| Formula | Symmetry | System | Functional | Remark | Result |
|---|---|---|---|---|---|
| amorphous InGaZnO_x (In/Ga/Zn molar ratio 1/3/6) | - | O atom (neighbours Ga at 1.83 Å (which has 4 O), Zn at 2.05 Å (4 O), Zn at 2.20 Å (4 O), In at 2.24 Å (5 O); 3.28 Å from the defect) at an O vacancy (charge +2; the missing O was bonded to 1 Ga and 3 Zn; nearest metals Zn at 2.1 Å, Zn at 2.4 Å, Ga at 2.5 Å, Ga at 2.9 Å and Zn at 3.2 Å) | r²SCAN with half a core hole | such values missed their lab check; a learned potential made the glass; the structure isn't a minimum in HSE06; includes a lasting rearrangement of the glass | shift of the onset of the O K-edge absorption (relative to the same atom without the defect) 0.06 eV; shift of the centroid of the O K-edge absorption (relative to the same atom without the defect) -0.10 eV |
| an isolated pair of neutral F and Ga atoms | - | lowest electronic state found, relative to the separate atoms | scalar-relativistic LDA | not checked against measurements | interaction energy (1 Å apart) 33.11 eV; interaction energy (1.1 Å apart) 15.64 eV; interaction energy (1.2 Å apart) 5.330 eV; interaction energy (1.3 Å apart) -0.635 eV; interaction energy (1.4 Å apart) -4.001 eV; interaction energy (1.5 Å apart) -5.823 eV |
| Si(100)-(2×1):H with H–Si–Si–H dimers | - | C atom (in C11H21O2; bonded to H and 2 C) of reacted 2,2,6,6-tetramethyl-3,5-heptanedione (enol) (turned into C11H21O2 (with H from the slab, on Si)), adsorbed at a surface density of 0.42 × 10¹⁴ per cm² | HSE06 ΔSCF on r²SCAN+rVV10 geometries | not checked against measurements; other products may be lower | core-level C 1s binding-energy shift (relative to C bonded to H and 2 C in gaseous Hthd) -1.32 eV |
| interstitial hydrogen near the interface between amorphous Al2O3 and the underlying amorphous InGa3Zn2O8 | - | z = 1.3 Å into a-InGa3Zn2O8 (z = 0 at interface 2), nearest bonded atoms 1 O at q = +1, 1 Ga and 1 In at q = -1 | HSE06 | one site in one model; a metastable level; the glass itself may hold the carrier; not converged with the cell's size; its depth differs with its charge; this method missed its lab check; includes rebonding | mass-weighted displacement ΔQ between the charge states (0/-1) 13.2 amu^½ Å |
| amorphous InGaZnO4 with a low mass density of 4.75 g cm⁻³ | - | In atom (neighbours O at 2.10, 2.12, 2.15, 2.16, 2.23 and 2.56 Å; nearest metal Ga at 3.09 Å; 2.56 Å from the defect) at interstitial H (charge +1; as a hydroxyl; nearest metals Zn at 2.5 Å, In at 2.6 Å, Zn at 2.6 Å, In at 2.8 Å and In at 3.0 Å) | HSE06 ΔSCF on r²SCAN geometries | not checked against measurements; a learned potential made the glass; without the cell's charged background, about 0.2 eV higher per unit of positive charge | core-level In 3d binding-energy shift (relative to its element's mean in the defect-free film) 0.24 eV |
| 4-formula-unit SrTiO3 perovskite supercell with 3 Ba substituted for Sr | - | lowest arrangement found, (001) film at -2% biaxial strain, space group P4mm, pseudocubic axes a ≤ b, single domain at 0 K and fixed strain | PBEsol | the same calculation in r2SCAN+rVV10 missed its lab check; for one orientation of the dopants; the cell is polar, so this may be a frozen ferroelectric's response; r2SCAN+rVV10 missed a lab check of how strain shifts anatase's soft mode; omits the quantum motion that keeps real SrTiO3 non-polar | polarization induced by 1 MV/cm (normal to the film, in the softer sense) 2.39 μC/cm²; energy density stored at 1 MV/cm (normal to the film, in the softer sense) 1.21 J/cm³ |
| elementary step SiH3I* + * → SiH2I* + H* on NbSi2(10-12) with Si termination | - | - | RPBE//rev-vdW-DF2 | it probably has a faster way to split; the saddle is mainly another motion than the bond's breaking | energy of the transition state relative to the gas-phase reactant 0.39 eV |
| 4H-SiC | P63mc | Cl on C's site next to interstitial O, 4H polytype, charge 0, spin 1/2, on the quasi-cubic site of C, about Cs symmetry, nucleus: Si with 4 C at 1.87 to 1.90 Å and 1 Si at 2.59 Å, 2.59 Å from the atom with the most spin, mean of 2 alike | PBEsol on HSE06 geometries | - | net spin on the atom (in its Voronoi cell) 0.052 electrons |
| amorphous InGaZnO_x (In/Ga/Zn molar ratio 1/3/2) | - | O atom (neighbours Ga at 1.93 Å (which has 4 O), Ga at 1.96 Å (3 O), Ga at 2.01 Å (4 O), In at 2.41 Å (5 O); 2.36 Å from the defect) at an O vacancy (charge 0; the missing O was bonded to 3 Ga; nearest metals Ga at 1.4 Å, Ga at 1.7 Å, Ga at 2.1 Å, Ga at 3.5 Å and Ga at 3.5 Å) | r²SCAN with half a core hole | such values missed their lab check; a learned potential made the glass | shift of the onset of the O K-edge absorption (relative to the same atom without the defect) -0.14 eV; shift of the centroid of the O K-edge absorption (relative to the same atom without the defect) -0.49 eV |
| substrate-free HfO2 film 8 cation layers thick, cut parallel to the (100) plane of the tetragonal P42/nmc crystal | - | hkl in the 3.6 × 3.6 × 5.2 Å cell setting, 1 HCl/37 Å² adsorbed on each face | r²SCAN+rVV10 | not checked against measurements; sensitive to the arrangement of H; the k-mesh can miss a band edge | electron affinity (from the bulk band edge, mean of both faces) 2.98 eV |
| aluminum nitride | P6_3mc | ordered alloy with scandium at a site fraction x = 1/6 on the aluminum sublattice, wurtzite, charge-neutral Al5ScN6 supercell, space group P31m, (10-10)[-12-10] shear, other stress components relaxed | RPBE | - | true shear stress (at 1.4% shear strain) 1.34 GPa; true shear stress (at 3.5% shear strain) 3.31 GPa; true shear stress (at 7% shear strain) 6.39 GPa; true shear stress (at 10.5% shear strain) 9.08 GPa; true shear stress (at 14% shear strain) 11.2 GPa; true shear stress (at 17.5% shear strain) 12.8 GPa |
| wurtzite-type Al0.67Sc0.33N substituted with calcium on 6.25% of the cation sites and compensating nitrogen vacancies on 2.08% of the nitrogen sites | - | zero stress, one Al29Sc16Ca3N47 special quasirandom structure (SQS) | PBEsol | the same calculation in r2SCAN+rVV10 missed its lab check | optical permittivity perpendicular to c 5.56; optical permittivity along c 5.84 |